First-principles data

HSE12s run on Sc₂Pd₃In₂ intermetallic (space group R3̄m) finished: average DOS within approximately ±0.2 eV of the Fermi level = 0.265 states/eV per atom
HSE06 run on V₂SiO₅ (space group I4₁/amd), -4.5% uniaxial strain along [001] finished: largest single-site spin moment (m_max) = 1.881 μ_B
HSE06 run on gallium aluminum nitride GaAlN₂ (space group Pmmn), +3% shear strain between [010] and [001] finished: calculated Eg^dir = 3.646 eV
r²SCAN run on In₂AlP₂As (space group P3m1), -4.5% biaxial strain in the (0001) plane finished: E(ε) − E(0) = 52.03 meV per atom, average in-plane stress (tensile positive) = -7.895 GPa